DFT results

DFT (r2SCAN) run on monoclinic YSe3O9 (Cc) finished: electron DOS effective mass = 10 m_0, conduction band effective density of states Nc at 300 K = 8.2e+20 per cm³, energy of the next same-spin conduction band above the lowest conduction band = 0.00 eV, spin splitting between the conduction band edges = 3.19 eV, hole effective mass mh* = 13 m_0, m*_DOS,h = 7.6 m_0
DFT (r2SCAN) run on orthorhombic SrNi5Si3 (Cmcm) finished: Sr 4d projected DOS at the Fermi level (states/eV per Sr atom) = 0.32, Ni 3d projected DOS at the Fermi level (states/eV per Ni atom) = 0.46, Si 3p projected DOS at the Fermi level (states/eV per Si atom) = 0.32
r2SCAN+rVV10 run on triclinic Au(SeO3)Cl (P-1) finished: stiffness matrix element C44 = 12.3 GPa, stiffness matrix element C55 = 8.5 GPa, stiffness matrix element C66 = 9.3 GPa, stiffness matrix element C14 = 4.6 GPa, stiffness matrix element C15 = 3.7 GPa, stiffness matrix element C16 = 0.7 GPa
DFT (r2SCAN) run on tetragonal Ca2Ru5Ga9 (I4/mmm) finished: unscreened Drude plasma frequency ħω_p = 2.13 eV, smallest principal Drude plasma energy ħω_p = 1.95 eV, energy of the lowest plasmon mode = 17.16 eV, solar absorptivity of the opaque material = 50 %, visible light transmittance of a 10 nm film = 21 %, spectral width of the indefinite-permittivity range = 0.00 eV